Computed values

Compound  System  Functional  Remark  Result
an isolated pair of neutral Re and Os atoms  lowest electronic state found, the interaction energy over the bare nuclei's repulsion  scalar-relativistic r²SCAN  not checked against measurements  V(r)/[Z₁Z₂e²/(4πε₀r)] at a separation of 1 Å 0.00346
isolated neutral Os–Hg atom pair  lowest state found, V(r)/(Z_1Z_2e²/4πε_0r)  scalar-relativistic r²SCAN  not checked against measurements  V(r)/[Z₁Z₂e²/(4πε₀r)] at a separation of 1 Å 0.00389; V(r)/[Z₁Z₂e²/(4πε₀r)] at a separation of 1.1 Å 0.00270
isolated neutral Os–Tl atom pair  lowest state found, V(r)/(Z_1Z_2e²/4πε_0r)  scalar-relativistic r²SCAN  not checked against measurements; lacks spin-orbit coupling, which matters here  V(r)/[Z₁Z₂e²/(4πε₀r)] at a separation of 2 Å 6.25e-05; V(r)/[Z₁Z₂e²/(4πε₀r)] at a separation of 2.2 Å -1.47e-05; V(r)/[Z₁Z₂e²/(4πε₀r)] at a separation of 2.4 Å -5.39e-05
isolated neutral Lu–Hg atom pair  lowest state found, V(r)/(Z_1Z_2e²/4πε_0r)  scalar-relativistic r²SCAN  not checked against measurements  V(r)/[Z₁Z₂e²/(4πε₀r)] at a separation of 2.8 Å -1.09e-05